{"compound": "Co7P4", "space_group": "#187", "system": "neutral H interstitial (H(i)), 33-atom supercell", "method": "optPBE-vdW", "DOS within ~0.4 eV of EF [states/eV per atom]": 1.047, "total spin moment per cell [Bohr magnetons]": 0.044, "largest atomic spin magnetic moment [Bohr magnetons]": 0.047}
{"compound": "Y6PAs5", "space_group": "#12", "system": "neutral As vacancy (V(As)) (site 3 of 3), 36-atom supercell", "method": "r²SCAN+D3(BJ)-ATM", "DOS within ~0.4 eV of EF [states/eV per atom]": 0.173}
{"compound": "TiS", "space_group": "#187", "method": "MS-PBEl", "DOS within ~0.4 eV of EF [states/eV per atom]": 0.258}
{"compound": "Al5Mo", "space_group": "#182", "method": "DFT (LDA)", "DOS within ~0.4 eV of EF [states/eV per atom]": 0.196}
{"compound": "NiRh4Ca2B4", "space_group": "#69", "system": "Au replacing Rh (Au(Rh)) (site 1 of 2), 1 out of 12", "method": "DFT-PBEsol", "DOS within ~0.4 eV of EF [states/eV per atom]": 0.219}
{"compound": "Ti2WCuAl8", "space_group": "Amm2", "system": "Fe substituting for Al (next to 8 Al, 1 Cu, 2 Ti and 1 W), 1 in 24", "method": "DFT-r2SCAN", "DOS within ~0.4 eV of EF [states/eV per atom]": 0.379, "spin polarisation of the electronic states near the Fermi level [%]": -5.87, "total spin moment per cell [Bohr magnetons]": 2.2, "largest atomic spin magnetic moment [Bohr magnetons]": 2.492}
{"compound": "Ag2LuO4", "space_group": "#88", "method": "TM", "DOS within ~0.4 eV of EF [states/eV per atom]": 0.523}
{"compound": "CuPt3Y2", "space_group": "#194", "method": "MS-PBEl", "DOS within ~0.4 eV of EF [states/eV per atom]": 0.406}
{"compound": "Ga6NiCo7Hf2", "space_group": "#42", "method": "DFT-PBEsol", "DOS within ~0.4 eV of EF [states/eV per atom]": 0.685, "excess enthalpy over a mechanical mixture of P4/mmm HfCo4Ga3 and P4/mmm HfNi4Ga3 [meV/atom]": 6.077}
{"compound": "Ga4Ir3La2Mg", "space_group": "#115", "method": "OFR2", "DOS within ~0.4 eV of EF [states/eV per atom]": 0.678}
{"compound": "BiSn3Pd12", "space_group": "#123", "method": "DFT-r2SCAN", "DOS within ~0.4 eV of EF [states/eV per atom]": 0.289}
{"compound": "GaPt3Ba2", "space_group": "#25", "system": "Ge replacing Ga (Ge(Ga)), 1 out of 4", "method": "DFT-HSE06", "DOS within ~0.4 eV of EF [states/eV per atom]": 0.359}
{"compound": "Ir6TaZr", "space_group": "#123", "system": "neutral Ir on the Zr site (Ir(Zr)), 32-atom supercell", "method": "DFT-HSE06", "DOS within ~0.4 eV of EF [states/eV per atom]": 0.412}
{"compound": "NbGeC2", "space_group": "#156", "method": "MS2", "DOS within ~0.4 eV of EF [states/eV per atom]": 0.305}
{"compound": "Sn2Ir2Ca", "space_group": "#129", "system": "neutral Sn on the Ir site (Sn(Ir)) (5-fold site), 30-atom supercell", "method": "DFT (LDA)", "DOS within ~0.4 eV of EF [states/eV per atom]": 0.414}
{"compound": "PbAgCs2Cl6", "space_group": "#139", "method": "DFT-r2SCAN", "DOS within ~0.4 eV of EF [states/eV per atom]": 0.150}
{"compound": "TaTi2B6", "space_group": "#191", "system": "P replacing B (P(B)), 1 out of 18", "method": "r²SCAN+SOC", "DOS within ~0.4 eV of EF [states/eV per atom]": 0.268}
{"compound": "Al12NbZr3", "space_group": "#99", "system": "Sn replacing Al (Sn(Al)) (site 2 of 8), 1 out of 24", "method": "BEEF-vdW", "DOS within ~0.4 eV of EF [states/eV per atom]": 0.340}
{"compound": "Ni2Co2Fe", "space_group": "#107", "system": "Au replacing Ni (Au(Ni)) (next to 4 Fe and 8 Ni), x_Au = 25%", "method": "DFT-r2SCAN", "DOS within ~0.4 eV of EF [states/eV per atom]": 0.811, "spin polarisation of the electronic states near the Fermi level [%]": -66.26, "total spin moment per cell [Bohr magnetons]": 15.11, "largest atomic spin magnetic moment [Bohr magnetons]": 3.005}
{"compound": "Al5CuTi", "space_group": "#160", "system": "Sn replacing Al (Sn(Al)) (site 4 of 5), 1 out of 20", "method": "r²SCAN+D3(BJ)-ATM", "DOS within ~0.4 eV of EF [states/eV per atom]": 0.552}
{"compound": "Ga9Cu2Sc3", "space_group": "#71", "system": "neutral Cu interstitial (Cu(i)), 42-atom supercell", "method": "r²SCAN+rVV10", "DOS within ~0.4 eV of EF [states/eV per atom]": 0.308}
{"compound": "Au5MgAs", "space_group": "#123", "system": "neutral As vacancy (V(As)), 28-atom supercell", "method": "DFT-HSE06", "remark": "doubtful", "DOS within ~0.4 eV of EF [states/eV per atom]": 0.269}
{"compound": "Ni3ZnSi2", "space_group": "P6/mmm", "system": "Pd substituting for Ni, 1 in 18", "method": "DFT-HSE06", "DOS within ~0.4 eV of EF [states/eV per atom]": 0.317}
{"compound": "TaNbCN", "space_group": "P63mc", "method": "DFT-HSE06", "DOS within ~0.4 eV of EF [states/eV per atom]": 0.255}